Calculations on the (100) surface of LaAu2GaSn [P4/nmm] (6.8 Å film) with r2SCAN+SOC yield a density of states within about 0.2 eV of the Fermi level of 0.641 states/eV per atom.

With HSE06, we obtain for PtFe4(110) surface [I4/m] (4.6 Å thick film) a density of states within about 0.2 eV of the Fermi level of 0.368 states/eV per atom, a spin polarisation near the Fermi level of -18.38 % and a largest spin moment on one atom of 3.399 μB.

Calculations on the (010) surface of Y6C2N [C2/m] (5.3 Å film) with LDA yield a density of states within about 0.2 eV of the Fermi level of 1.339 states/eV per atom.

Calculations on Ta2BP(11-20) surface [P63/mmc] (5.0 Å thick film) with r2SCAN+SOC yield a density of states within about 0.2 eV of the Fermi level of 0.427 states/eV per atom.

Calculations on a thin (110)-oriented layer of WVNbTa (thickness ≈ 11 Å, Mo substituted for the outermost Nb) with HSE06 yield a density of states within about 0.2 eV of the Fermi level of 0.855 states/eV per atom.

With r2SCAN+rVV10, we obtain for GaNi2Mg [P4/mmm] a density of states within about 0.2 eV of the Fermi level of 0.547 states/eV per atom and a mean Fermi velocity of 4.939 10⁵ m/s.

Calculations on Ru2USi2(100) surface [I4/mmm] (4.1 Å thick film) with r2SCAN (remark: not the ground state; doubtful: this method may have relaxed the cell to another structure than the given one) yield a density of states within about 0.2 eV of the Fermi level of 0.572 states/eV per atom, a spin polarisation near the Fermi level of 26.99 % and a largest spin moment on one atom of 0.917 μB.

With vdW-DF, we obtain for Al5Cu4Rh(110) surface [P4/m] (9.3 Å thick film) a density of states within about 0.2 eV of the Fermi level of 0.321 states/eV per atom.

With r2SCAN, we obtain for PtCu4Ga [P-3m1] a density of states within about 0.2 eV of the Fermi level of 0.317 states/eV per atom.

With rMS-RPBEl, we obtain for a thin (110)-oriented layer of In2Te (thickness ≈ 12 Å, Tl substituted for the outermost In) a density of states within about 0.2 eV of the Fermi level of 0.351 states/eV per atom.

With r2SCAN+rVV10+SOC, we obtain for Pt2MgCa2 [Immm] a density of states within about 0.2 eV of the Fermi level of 0.398 states/eV per atom.

With r2SCAN+SOC, we obtain for the (11-20) surface of La2AsTe [R-3m] (11.0 Å film) a density of states within about 0.2 eV of the Fermi level of 0.459 states/eV per atom.

Calculations on a (311)-oriented surface of damiaoite (In2Pt) (3.8 Å thick film) with r2SCAN+SOC yield a density of states within about 0.2 eV of the Fermi level of 0.714 states/eV per atom.

Calculations on GaCoRuZr(110) surface [F-43m] (8.6 Å thick film) with LDA yield a density of states within about 0.2 eV of the Fermi level of 0.600 states/eV per atom.

Calculations on a two-dimensional structure of SbSe2 [P-3m1] (3 monolayers) with HSE06+D3(BJ) yield a density of states within about 0.2 eV of the Fermi level of 0.480 states/eV per atom.

Calculations on Al3Ti2(100) surface [I4/mmm] (7.0 Å thick film) with HSE06 yield a density of states within about 0.2 eV of the Fermi level of 0.472 states/eV per atom.